Formula & Symmetry & System & Theory & Result & measured \\
\hline
Sr2Au6Zn3 & R-3c & - & DFT-r2SCAN & density ρ 11.45 g/cm^3; decomposition energy (negative if stable) -29 meV per atom; crystal binding energy relative to isolated atoms 3.19 eV/atom; total density of states (TDOS) at E$_{F}$ 0.33 per eV per atom & - \\
YIrPb & P$\bar{6}$2m, No. 189 & - & DFT-r2SCAN & cell volume per atom 22.0 A^3/atom & - \\
alpha-BiB3O6 & C2 & - & DFT-r2SCAN & magnetic moment per atom 0.00 Bohr magnetons per atom & - \\
TaTeI & R3m, No. 160 & - & DFT-r2SCAN & exfoliation energy 8.3 meV/Å² & - \\
zirconium triiodide & Pnnm, No. 58 & - & r2SCAN+D4 & E$_{form}$ -1.02 eV/atom & ZrI3 (phase not stated): formation enthalpy = -397.48 kJ/mol (298 K) \\
ScVWO$_{7}$ & R3m, No. 160 & - & DFT-r2SCAN & E$_{form}$ -2.77 eV/atom & - \\
Ir2CoGe & I4/mmm & double counting: fixed, kelvin: 600 & PBEsol+DMFT at 600 K with a fixed double counting, paramagnetic & DMFT bandgap E$_{g}$ in the PM phase 0.0 eV; mass enhancement m*/m from DFT+DMFT 2.3; Sommerfeld coefficient γ per formula unit from DMFT 25.9 mJ/(mol K²); largest long-lived local moment along one axis in paramagnetic DMFT 1.1 Bohr magnetons; maximum root-mean-square z component of the instantaneous local moment in DMFT 1.68 Bohr magnetons & - \\
FeNiGe & Cmcm, No. 63 & - & DFT-r2SCAN & density ρ 8.32 g/cm^3; decomposition energy (negative if stable) 150 meV per atom; crystal binding energy relative to isolated atoms 4.43 eV/atom; total density of states (TDOS) at E$_{F}$ 0.47 per eV per atom & - \\